First-principles data

[HSE06+D3] GaTeSiAs (space group P3m1), sheet, 3 layers (remark: doubtful): ionization energy = 5.7 eV
[r2SCAN+SOC] Zr2ZnIn(100) surface (space group I4/mmm, No. 139), slab thickness = 8.7 Å: work function = 3.8 eV
[SevenNet-0 (machine-learned potential)] InGaB2As4(010) surface (space group P1, No. 1), slab thickness = 7.4 Å: surface energy = 0.3 J/m²
[HSE06] Ga2STe2 (space group Imm2), (100) surface, 10.3 Å film: surface energy = 0.3 J/m²
[PET-MAD-S 1.6 (machine-learned potential)] Cu2SiTe4 (space group I-42m): elastic constant C44 = 12.78 GPa, Poisson's ratio (Hill average) = 0.371
[PET-MAD-S 1.6 (machine-learned potential)] Zr3Pd5(110) surface (space group P4/mmm, No. 123), slab thickness = 9.7 Å: surface energy = 1.6 J/m²
[PBEsol] Mg2La3In (space group C2/m, No. 12), Sn_In, 1-in-4 replacement: density of states within about 0.4 eV of the Fermi level = 0.933 states/eV per atom
[r2SCAN+D4+SOC] AlAsSiS (space group P3m1, No. 156): theoretical band gap = 1.4 eV